crystal; space group; case; functional; remark; result
Hf2TiGe (hafnium titanium germanide); Cmcm, No. 63; -; DFT (PBEsol); -; V/N 18 Å³ per atom
CoPtNi2Si4 (cobalt platinum nickel silicide); I4mm, No. 107; +2.4% (001) biaxial strain, out-of-plane dimension fixed; hybrid DFT (HSE06); -; "electronic density of states near the Fermi level (within about 0.2 eV) 0.199 states/eV per atom; total energy per atom referenced to zero strain 17.54 meV/atom; average in-plane stress (tensile positive) 9.443 GPa"
ScGaGe; Cmcm; on the lattice of ScSiGe; DFT (r2SCAN); -; "electronic density of states near the Fermi level (within about 0.2 eV) 0.359 states/eV per atom; isotropic shear modulus μ (Hill approximation) 41.42 GPa; Hill-averaged Young's modulus 109.2 GPa; Poisson's ratio ν_H in the Hill approximation 0.318; polycrystalline longitudinal sound velocity 5.128 km s⁻¹; polycrystalline shear wave velocity 2.651 km s⁻¹"
HfO3 (hafnium oxide); Cmcm, No. 63; biaxially strained by -0.5% in the (010) plane; r²SCAN+D3(BJ); doubtful; m_h* (harmonic average over directions) 3.453 m0
intermetallic HgScAu; P6_3/mmc, No. 194; -; DFT (r2SCAN); -; "electronic density of states near the Fermi level (within about 0.4 eV) 0.525 states/eV per atom; energy relative to the P-62m phase -27.65 meV/atom"
intermetallic ZrTiTa12W2; Fm-3, No. 202; uniaxial strain ε = +1% along [110]; DFT (r2SCAN); -; "crystallographic density D_x 15.17 g cm⁻³; mean nearest-neighbour (NN) spacing 2.694 Å; shortest W nearest-neighbour distance 2.924 Å; largest W–ligand distance in the first coordination shell 2.970 Å; mean transverse strain ε_trans -0.382 %"
tetragonal CHN; -; pressure: 1 GPa; MACE-MPA-0+D3(BJ) (machine-learned potential); doubtful: it relaxed to a cell whose proportions differ from the given one's by over 8%; V/N 10 Å³ per atom
CdI2; -; sheet; DFT (r2SCAN); -; VBM depth below vacuum 6.7 eV
RuPN; Pmn2_1, No. 31; Pm ordering; N12; doubtful: it includes the strain energy of another functional's geometry; energy relative to the Pmn21 ordering -6.850 meV/atom
intermetallic NbTa5Mo6; Immm, No. 71; -; BEEF-vdW; -; computed band gap E_g 0.0 eV
YCu2Al3; P6/mmm; -; PET-OMat-S (machine-learned potential); -; V/N 17 Å³ per atom
YAlCl6 (yttrium aluminum chloride); C2, No. 5; biaxially strained by +2% in the (001) plane; rev-vdW-DF2; doubtful; m_h* (harmonic average over directions) 1.585 m0
intermetallic Cr3Fe2Ni2; Imm2, No. 44; pressure: 15 GPa; DFT (PBEsol); doubtful; "a-axis length 2.348 Å; b lattice parameter 3.551 Å; cell parameter along the c axis 17.01 Å; crystallographic density D_x 9.020 g cm⁻³; mean nearest-neighbour (NN) spacing 2.348 Å; average of the 12 shortest interatomic distances from the Cr site 2.440 Å"
Ca2SnS2Se2; I4/mmm, No. 139; -; PET-OMat-S (machine-learned potential); without LO-TO splitting; highest Γ-point phonon frequency 344 cm-1
Fr2AsOF5; I4mm, No. 107; pressure: 3 GPa; hybrid DFT (HSE06); -; CBM effective mass 0.58 m0
MgMnRu4Ga2; P4/mmm; P4/mmm order with 67% unlike pairs; DFT (PBEsol); -; magnetization M 0.3 μB/atom
Hg4S2SeTe; P-4m2, No. 115; -; DFT (r2SCAN); -; "elastic modulus C44 5.73 GPa; polycrystalline longitudinal sound velocity 2.854 km s⁻¹"
intermetallic Ni3Cd; I4/mmm, No. 139; -; DFT (r2SCAN); -; "polycrystalline longitudinal sound velocity 4.971 km s⁻¹; polycrystalline shear wave velocity 2.361 km s⁻¹; elastic Debye temperature θ_D 339.6 K"
Cs2NiTeO6; P-3m1; at 16 GPa; hybrid DFT (HSE06); -; "a-axis length 5.794 Å; cell parameter along the c axis 4.891 Å; crystallographic density D_x 6.401 g cm⁻³; mean nearest-neighbour (NN) spacing 2.077 Å; shortest Ni nearest-neighbour distance 1.864 Å; largest Ni–ligand distance in the first coordination shell 1.864 Å"
RbYIn2I6 (rubidium yttrium indium iodide); R3, No. 146; -; DFT (r2SCAN); -; V/N 48 Å³ per atom
intermetallic TiCu2Al5; I4/mmm, No. 139; -; r²SCAN+rVV10; -; V/N 14 Å³ per atom
intermetallic YFe2Al2; I4/mmm, No. 139; NSP calculation; DFT-LDA; doubtful: it includes the strain energy of another functional's geometry; energy difference E − E(FM start) 19.03 meV per Fe atom
intermetallic CrIr7; Fm-3m, No. 225; -; PET-OMat-S (machine-learned potential); -; "isotropic shear modulus μ (Hill approximation) 205.1 GPa; Hill-averaged Young's modulus 504.4 GPa; elastic modulus C11 514.3 GPa; elastic modulus C12 209.4 GPa; elastic modulus C44 250.1 GPa; Poisson's ratio ν_H in the Hill approximation 0.230"
intermetallic Ta2NbW2V4; C2/m, No. 12; -; PET-OMAD-S (machine-learned potential); -; V/N 15 Å³ per atom
Ba4Hf3Se10 (barium hafnium selenide); I4/mmm, No. 139; -; DFT-LDA; doubtful: it includes the strain energy of another functional's geometry; enthalpy of formation -1.7 eV per atom
Y7Ni2TeSe; Imm2, No. 44; uniaxial strain ε = -1% along [001]; DFT (r2SCAN); -; V/N 26 Å³ per atom
intermetallic SrCaNi8Sn4; I422, No. 97; -; TPSS; -; electronic density of states near the Fermi level (within about 0.4 eV) 0.729 states/eV per atom
intermetallic CoPtCu6; P-6m2, No. 187; in the CoPtNi6 lattice; DFT (PBEsol); -; bulk modulus B 251 GPa
indium bismuthide; P2_1/m, No. 11; -; DFT (PBEsol); -; electronic density of states near the Fermi level (within about 0.4 eV) 0.501 states/eV per atom
Na3CrH6 (sodium chromium hydride); C2/m, No. 12; -; hybrid DFT (HSE06); doubtful; m_h* (harmonic average over directions) 1.490 m0
CaSbO3; C2/m, No. 12; -; hybrid DFT (HSE06); -; "computed smallest valence-to-conduction band gap at the same k-point 2.963 eV; isotropic shear modulus μ (Hill approximation) 55.72 GPa; Hill-averaged Young's modulus 148.5 GPa; Poisson's ratio ν_H in the Hill approximation 0.333; polycrystalline longitudinal sound velocity 6.565 km s⁻¹; polycrystalline shear wave velocity 3.286 km s⁻¹"
C2H10N2O5; P21212; -; rVV10; -; enthalpy of formation -0.9 eV per atom